Simulation summary

crystal & symmetry & case & theory & remark & result & lab value \\
\hline
monoclinic Mg1 O3 Si1(100) & C2/m & 15.5 Å thick film & DFT-PBEsol & - & ionisation energy 6.55 eV & - \\
monoclinic Ge2 Si2 Ti1 Zr1 & P2 & - & DFT-PBE & doubtful: it includes the strain energy of another functional's geometry & enthalpy of formation -0.49 eV/atom & - \\
rhombohedral Cs2 O1(11$\bar{2}$0) & R$\bar{3}$m & 6.4 Å thick film & DFT-PBE & - & surface formation energy 0.17 J m-2 & - \\
alpha-V2O5 & Pmmn & sheet, 2 layers & DFT (LDA) & - & electron affinity (EA) 7.26 eV & V2O5 (Pmmn): electron affinity = 6.46 eV \\
rhombohedral Al1 As1 Ga1 N1 & R3m & - & DFT (LDA) & - & electronic DOS in a window of about ±0.2 eV centered on the Fermi energy 0.158 states/eV per atom; average v$_F$ 5.137 10⁵ m/s & - \\
orthorhombic ordered W$_{0.5}$Mo$_{0.5}$Te$_2$ & Pmmn & atomically thin sheet, 4L & DFT-PBE & - & ionisation energy 4.02 eV & - \\
CuAu-ordered InGaSb2 & P-4m2 & neutral In vacancy, 32-atom cell & DFT-PBE & - & mean radial displacement of the defect's first coordination shell (positive outward) -0.402 Å; maximum host-atom displacement Δr$_{max}$ 0.432 Å & - \\
cubic O6 Pb1 Sr1 Ti2 & Fm$\bar{3}$m & - & DFT-PBEsol & - & Debye temperature from elastic constants 576.8 K & - \\